First-principles data

We ran PBEsol on InGa2AlAs4 (R3m) and found that its energy of formation is -0.29 eV per atom. When Pd5Au (P4/mmm) is calculated with PET-OMat-S (machine-learned potential) (remark: without LO-TO splitting), the top optical phonon is 200 cm⁻¹. We ran r²SCAN on Sr2ZrO3F2 (P4/nmm) and found that its energy of formation is -3.73 eV per atom. When KNa4CuO2Se (P4/mmm) (-3% uniaxial strain along [001]) is calculated with r²SCAN, the static permittivity is 7.1.